Simulation summary

| Compound | Symmetry | Theory | Remark | Result |
|---|---|---|---|---|
| RhPd3 | I4/mmm | optB88-vdW | - | net magnetic moment 0.00 μB per atom |
| K3VS2Se2 | Cmm2 | HSE06 | doubtful | hole mass (harmonic mean over directions) 7.486 m_e |